Computed values

We ran r2SCAN meta-GGA on La6Rh3Cu in P2_1/m and found that its N(E_F) is 0.61 per eV per atom.
We ran r2SCAN meta-GGA on Ti2Pd8P in Immm and found that its N(E_F) is 0.31 per eV per atom.